{"compound": "bare Pt(111)", "system": "ordered monolayer of the thiol C11H24OS (R-SH → RS* + ½ H2, R = 11-hydroxyundecyl)", "method": "BEEF-vdW on rev-vdW-DF2 geometries", "remark": "this kind of calculation missed its lab check", "packing density with the lowest energy per molecule among 3.75, 4.28 and 5 [molecules/nm²]": 3.75}
{"compound": "uncoated RuAl(110) substrate", "system": "ordered monolayer of the phosphonic acid C4H11O3P (R-PO(OH)2 → RPO3* + H2, R = butyl)", "method": "r2SCAN+rVV10 on rev-vdW-DF2 geometries", "remark": "this kind of calculation missed its lab check; r2SCAN+rVV10's magnetism here may be an artefact; at one density or more, the molecules pull a cation off the surface, and may etch it", "grafting density σ with the lower energy per molecule (tested at 3.19 and 3.99) [molecules/nm²]": 3.19}
{"compound": "4H-SiC(0001) surface with 1 ML OH (one per outermost Si atom)", "system": "ordered monolayer of the aminosilane C15H36N2Si (O-H* + R-SiMe2(NMe2) → O-SiMe2R* + HNMe2, R = 11-aminoundecyl)", "method": "BEEF-vdW on rev-vdW-DF2 geometries", "remark": "this kind of calculation missed its lab check; on the hexagonally stacked one of this polytype's two terraces", "packing density with the lowest energy per molecule among 2.04, 2.44 and 3.05 [molecules/nm²]": 2.04}